formula; symmetry; system; method; result
NbCo4Cu; F-43m, No. 216; -; DFT (r2SCAN); "density of states within about 0.4 eV of the Fermi energy 0.967 states/eV per atom; spin polarization around the Fermi energy -48.58 %; maximum spin magnetic moment on a single atom 1.684 μ_B"
La4PdAg3; Pmm2, No. 25; neutral interstitial lanthanum, 32-atom cell; v2-sregTM; density of states within about 0.4 eV of the Fermi energy 1.007 states/eV per atom
HfZr2N3; P21/m, No. 11; -; hybrid DFT (HSE06); density of states within about 0.4 eV of the Fermi energy 0.267 states/eV per atom
CaYAuGe; F-43m, No. 216; aluminum on the germanium site, 1 in 8; optB88-vdW; density of states within about 0.4 eV of the Fermi energy 0.336 states/eV per atom